Simulation summary

| Compound | Symmetry | System | Method | Remark | Result |
|---|---|---|---|---|---|
| alpha-aluminum(III) oxide | R$\bar{3}$c, rhombohedral | B dopant on an Al site (BAl) | DD-RSH-CAM | - | zero phonon line (electron capture at charge +1) 7.61 eV; relaxation energy (electron capture at charge +1) 1.71 eV; mean phonon energy (electron capture at charge +1) 77 meV; lower bound on the Huang Rhys factor (electron capture at charge +1) 22.2; classical barrier to nonradiative capture (electron capture at charge +1) 5.09 eV; emission peak if radiative (electron capture at charge +1) 5.90 eV |
| quartz (silicon(IV) oxide) | P3$_2$21, trigonal | C–N defect pair (CO–NO), charge 0, spin 1/2, about C1 symmetry, nucleus: Si with 3 O at 1.62 to 1.64 Å and 1 C at 1.87 Å, 1.87 Å from the atom with the most spin | PBEsol on HSE06 geometries | the isotropic part lacks core polarization | isotropic ²⁹Si hyperfine coupling a 22.4 MHz; axial ²⁹Si hyperfine coupling b (A∥ = a + 2b) -3.28 MHz |
| H$_2$O$_2$ + Zn(OH)(OSn(OH)$_3$)(H$_2$O)$_2$ = Zn(OH)(OOH)(H$_2$O)$_2$ + Sn(OH)$_4$ (aqueous, left to right) | - | undissociated molecules at 1 mol/L in pure water, no explicit solvent | DLPNO-CCSD(T)/CBS//B3LYP-D4 plus ωB97M-V/SMD solvation | checked against only a few measurements | Gibbs energy of reaction at 25 °C 4.6 kJ/mol |
| isolated Be⁰–B⁰ atom pair | - | lowest electronic state found, classical scattering by the repulsive part of the potential, by centre-of-mass energy | scalar-relativistic LDA | not checked against measurements | momentum-transfer cross section (at 100 eV) 0.867 Å²; momentum-transfer cross section (at 300 eV) 0.360 Å²; momentum-transfer cross section (at 1000 eV) 0.114 Å²; momentum-transfer cross section (at 3000 eV) 0.0298 Å² |